Calculated properties

Calculations on Zn2CuY3Mg3 [P-62m] with PBEsol yield a B0 of 61 GPa.
With PBEsol, we obtain for Al3CuY2 [P3m1] a B0 of 79 GPa.
Calculations on rutile-type iridium oxide with MACE-MPA-0 (machine-learned potential) yield a B0 of 256 GPa.
Calculations on Cr3OsS4 [P-1] with r2SCAN yield a B0 of 152 GPa.